r2SCAN+rVV10 run on amorphous SiO₂ with a surface OH density of 4.1 nm⁻², surface O atom (bonded to Si, and to Mo of the adsorbate; accepting an H bond from O; 0.7 Å below the adsorbate-free surface's top heavy atom) beside reacted Mo(NtBu)2(NMe2)2 (turned into C12H31MoN4 (with H from the slab, on O)), coverage 0.34 per nm² (remark: one small patch, and a learned potential made the glass; the surface is metastable, as it has a lower form; other products may be lower) finished: bond distance R(O–Si) = 1.60 Å, O–Mo bond length to the adsorbate = 2.08 Å, H···A distance as acceptor A in O–H···A = 1.91 Å